ZnAsS3 (C2/m), +1.5% biaxial strain in the (001) plane / PET-MAD-S 1.6+D3(BJ) (machine-learned potential) / lowest optical phonon at the zone centre (negative if imaginary): 51.83 cm⁻¹
Mg1 Nb2 O6 (Amm2) / DFT-PBEsol (remark: doubtful) / hole mass (harmonic mean over directions): 2.557 m_e
calcite LuBO3 (R-3c) / DFT-PBEsol / elastic constant C44: 69.25 GPa / Poisson's ratio (Hill average): 0.314 / longitudinal speed of sound in a polycrystal: 5.937 km/s / transverse speed of sound in a polycrystal: 3.092 km/s / elastic Debye temperature: 459.9 K
Mg1 S2 Te2 Zn3 (C2), -1.6% uniaxial strain parallel to [100] / WC / computed band gap: 1.46 eV